Computed values

hydroxylated α-cristobalite SiO2(101) (single silanols, 4.9 OH/nm²), reaction O-Ge(OMe)3* + Se(SiMe3)2 → O-Ge(OMe)2(Se(SiMe3))* + SiMe3(OMe) (ligand swap with a co-reactant; following O-H* + Ge(OMe)4 → O-Ge(OMe)3* + MeOH; the grafted Ge is bonded to one O of the surface), 1.63 nm² cell by r2SCAN+rVV10 (remark: not checked against measurements) → activation barrier (from the adsorbed state) 0.77 eV, transition-state energy (relative to the separated reactants) 0.11 eV, reverse barrier (from the adsorbed products) 1.59 eV, overall barrier (largest rise from any state to a later one, desorption included) 0.77 eV